According to r²SCAN, a neutral copper monovacancy in TiRhCuAl in F-43m (32-atom simulation cell) has an electronic density of states near the Fermi level (within about 0.4 eV) of 0.688 states/eV per atom.
At the GGA-PBEsol level, the Zr2PdAl (110) surface in P4/mmm (slab thickness = 6.4 Å) shows an electronic density of states near the Fermi level (within about 0.2 eV) of 0.837 states/eV per atom.
According to r²SCAN+SOC, a substitutional phosphorus impurity at the tellurium site (site 3 of 3) in Y8Sb3Te4 in C2/m (1/8 substitution) (remark: doubtful: it includes the strain energy of another functional's geometry) has a substitution energy of -0.90 eV.
According to r²SCAN, a neutral Zr-on-Ba antisite in Ba2YZrO6 in C2/m (30-atom cell) has a maximum host-atom displacement of 1.042 Å.
At the mBEEF level, a neutral niobium monovacancy in NbRhNi4 in F-43m (24-atom simulation cell) shows an electronic density of states near the Fermi level (within about 0.4 eV) of 0.991 states/eV per atom, a spin polarization ratio near the Fermi energy of -38.94 %, a total spin moment m_s of the cell of 8.911 Bohr magnetons and a largest local spin magnetic moment μ_spin of 0.538 Bohr magnetons.
According to SevenNet-l3i5 (machine-learned potential), the VCoPtPd (100) surface in I-4m2 (slab thickness = 3.7 Å) has a specific surface energy of 1.77 J m-2.
According to GGA-PBEsol, In2BPAs2 in Imm2 (remark: without LO-TO splitting) has a highest phonon wavenumber at q = 0 (without LO–TO splitting) of 548 cm⁻¹.
At the HSE06 level, YS2 in P-1 shows a calculated E_g of 2.87 eV.
At the MN15-L level, ordered ZrIn0.5Al0.5 in I-4m2 shows an electronic density of states near the Fermi level (within about 0.4 eV) of 0.585 states/eV per atom.
At the WC level, the Ca4Ag2ZnGa (11-20) surface in R-3m (slab thickness = 7.7 Å) (remark: doubtful) shows an electronic density of states near the Fermi level (within about 0.2 eV) of 0.813 states/eV per atom.
At the r²SCAN+SOC level, the Cs3ClBr2 (10-10) surface in P-3m1 (slab thickness = 8.7 Å) (remark: doubtful: it includes the strain energy of another functional's geometry) shows a specific surface energy of 0.26 J m-2.
According to DD-r²SCANH, Sc2CrO6 in I-42m has an optical absorption threshold at 10 per micron of 4.113 eV, a spectral reflectance at 589 nm of 15.72 %, a real part of the complex refractive index at 589 nm of 2.314, a k at 589 nm of 0.000, a real part of the complex refractive index at 193 nm of 1.927 and a k at 193 nm of 0.779.